First-principles data

compound & case & functional & remark & size of the quadrupole coupling C_Q of ²H (mean over the 8 sites where it's bonded to 2 In) [MHz] & size of the quadrupole coupling C_Q of ²H (mean over the 7 sites where it's bonded to 1 In and 1 Ga) [MHz] & size of the quadrupole coupling C_Q of ²H (mean over the 3 sites where it's bonded to 1 In, 1 Ga and 1 Zn) [MHz] & size of the quadrupole coupling C_Q of ²H (mean over the 9 sites where it's bonded to 1 In and 1 Zn) [MHz] & size of the quadrupole coupling C_Q of ²H (mean over the 3 sites where it's bonded to 1 In and 2 Zn) [MHz] & size of the quadrupole coupling C_Q of ²H (mean over the 3 sites where it's bonded to 2 Zn) [MHz] \\
\hline
amorphous InGaZnO4 & H on metal at an O vacancy holding one H (charge +1) & DFT-r2SCAN & such values missed their lab check, which had only other elements; a learned potential made the glass; some sites aren't minima in HSE06; some sites include a lasting rearrangement of the glass & 0.051 & 0.056 & 0.060 & 0.053 & 0.035 & 0.061 \\